an O vacancy near the interface of amorphous SiO2 on amorphous InGaZnO4, 0.3 Å into the amorphous SiO2 from interface 1; HISS (remark: one site in one model; a nearby site is lower; a lower state of another sort isn't counted; the same calculation in HSE06 missed its lab check); (+2/0) charge transition level above the VBM of amorphous InGaZnO4: 3.32 eV
an O vacancy with added NH near the interface of amorphous Al2O3 on amorphous InGaZnO4, 6.4 Å into the amorphous InGaZnO4 from interface 1; HISS (remark: one site in one model; a metastable level in HSE06; the glass itself may hold the carrier; the passivant doesn't stay bonded at the defect; includes a wider rearrangement of the stack; the same calculation in HSE06 missed its lab check); (+4/+3) charge transition level above the VBM of amorphous InGaZnO4: 2.80 eV; (+3/+2) charge transition level above the VBM of amorphous InGaZnO4: 3.20 eV